Simulation summary

Ba₂GaSe₃ (#12) | r2SCAN | net magnetic moment: 0.0 μB/atom
LiSnBr₃ (#161) | r²SCAN+rVV10 | bulk modulus: 16 GPa
Mg₂Sc₂O₅ (#2) | r2SCAN | density: 3.60 g/cm³ | energy above competing phases: 90 meV/atom | cohesive energy: 6.23 eV/atom
InHfSbS₅ (#8) | r²SCAN+rVV10 | net magnetic moment: 0.0 μB/atom
Te₂S₄ (#12) | r²SCAN+rVV10 | shear modulus: 9 GPa | Young's modulus: 23 GPa
LiBC7 (Pnma) | BEEF-vdW | net magnetic moment: 0.0 μB/atom
MgSb5 (C2/m) | r²SCAN+rVV10 | density: 5.99 g/cm³ | energy above competing phases: 170 meV/atom | cohesive energy: 2.60 eV/atom | states at Fermi level: 0.39 per eV per atom
SnGe (101̄) (#12) | r2SCAN | surface energy: 0.9 J/m2
AlBrF₄ (#14) | GW (G0W0 from r²SCAN) | calculated band gap: 6.3 eV
Li₄Mn(PO₄)P (#113) | HSE06 | calculated least direct gap: 2.91 eV | density: 2.65 g/cm³ | energy above competing phases: 29 meV/atom
Cu₂RuO₅ (#2) | r2SCAN | largest atomic moment: 1.03 μB | magnetisation: 0.00 T | size of the spin polarisation at Fermi level: 100 %
ZnAl₂TaS₆ (#26) | r²SCAN+rVV10 | formation energy: -1.2 eV/atom